MACE-MPA-0 (machine-learned potential) run on RbKSe3 in Cmc21, #36 finished: atomic volume = 34.8 Å³/atom
DFT-PBE run on Sr2VTaO6 in P4/mmm, #123 finished: DOS within ~0.2 eV of EF = 0.212 states/eV per atom, spin polarization near the Fermi level = 84.90 %, highest spin moment of any atom = 1.649 μ_B